Hf$_{2}$PdAg$_{3}$ (No. 99) by LDA -> calculated band gap 0.00 eV
RbCdP (P4/nmm) by r2SCANh -> calculated band gap 1.38 eV